First-principles data

* gas-phase reaction Zn(iPr)2 + HF → Zn(iPr)F + C3H8: transition-state theory on ωB97M-V//PBE0-D3(BJ) (remark: not checked against measurements; the barrier from the reactants' complex may be much higher) log10(k′/s⁻¹), with k′ the pseudo-first-order rate constant at 100 Pa co-reactant and 200 °C -0.6, log10(k′/s⁻¹), with k′ the pseudo-first-order rate constant at 100 Pa co-reactant and 300 °C 0.0, log10(k′/s⁻¹), with k′ the pseudo-first-order rate constant at 100 Pa co-reactant and 400 °C 0.4
* B19 MoRh, r2SCAN-relaxed structure, b < a < c: HSE06 hybrid DFT (remark: the lattice has imaginary phonons at 295 K in one or more functionals) ballistic conductance per unit area across the (001) plane 0.958 ×10¹⁵ S/m², ballistic conductance per unit area across the (100) plane 1.06 ×10¹⁵ S/m², ballistic conductance per unit area across the (010) plane 1.28 ×10¹⁵ S/m², ballistic conductance per unit area across the (110) plane 1.29 ×10¹⁵ S/m², ballistic conductance per unit area across the (101) plane 1.08 ×10¹⁵ S/m², ballistic conductance per unit area across the (011) plane 1.25 ×10¹⁵ S/m²
* RuCl₂(CO)₃_ads + Si(CH₃)₃_ads → RuCl(CO)₃_ads + SiCl(CH₃)₃_ads over Ru(0001): rev-vdW-DF2 (remark: an earlier saddle may be higher) breaking Ru-Cl bond distance at the TS 3.51 Å, d(Cl–Si) at the transition state for the incipient bond 2.52 Å, imaginary frequency of the transition state (magnitude, rigid slab) 148 cm⁻¹, total net Bader charge of the adsorbed species in the TS geometry -1.26 e, ΔZPE‡ (forward) 0.02 eV
* a-Si₃N₄ with 4.3 NH₂/nm² and 4.3 NH/nm², tetrakis(dimethylamido)hafnium adsorbed on a full inhibitor layer of 1,2,4-triazole (bound by triazole + NH2* → C2H2N3* + NH3; 3.4 per nm²), supercell area of 1.16 nm²: ωB97M-V//r2SCAN+rVV10 (remark: not checked against measurements; one patch of a glass that a learned potential made; the slab has a lower form) non-dissociative adsorption energy (negative if bound) -1.28 eV
* atomic F adlayer on N/Ti-terminated TiN(100), A = 1.07 nm²: r2SCAN+rVV10//rev-vdW-DF2 (remark: not checked against measurements; the surface itself rearranges) mean reaction energy per adsorbate for forming the adlayer from F₂(g), at 14.9 nm⁻² -3.83 eV
* adsorbed Ag cluster of size n = 5 on Si(111) whose top Si atoms each carry one H, minimum-energy configuration found, non-reacted with the surface: r2SCAN+rVV10 (remark: this method missed its lab check; the flat form isn't level) energy gain per atom on clustering of isolated adatoms (positive if clustering is favorable) 1.05 eV, E_form per atom (vs. bulk metal) 1.49 eV, E_bind per atom, free-atom reference (positive = stable) 1.68 eV, reaction energy for dissociation into adsorbed fragments of 3 and 2 atoms 1.50 eV
* amorphous InGaZnO4 (cooled at 270 K/ps), Zn atom (bonded to 3 O; to 4 O without the defect; 3.02 Å from the defect) at an O vacancy (charge +2; the missing O was bonded to 1 In, 1 Ga and 2 Zn; nearest metals In at 2.4 Å, Zn at 2.4 Å, Ga at 2.6 Å, Zn at 3.0 Å and Zn at 3.2 Å): HSE06 on r2SCAN geometries (remark: such values missed their lab check; a learned potential made the glass) ⁶⁷Zn quadrupole coupling C_Q (eQV_zz/h) 52.7 MHz
* aqueous equilibrium [Si(C6H4O2)(OH)3]⁻ + C6H6O2 ⇌ [Si(C6H4O2)2(OH)]⁻ + 2 H2O, ligand, in any protonation state: catecholate: PBE0-D3(BJ)/SMD//B3LYP-D4 with 12 explicit outer waters (remark: not checked against measurements, and ωB97M-V/SMD's mean absolute error on binding constants is 1.8 log units) log K_eq at 25 °C 4.2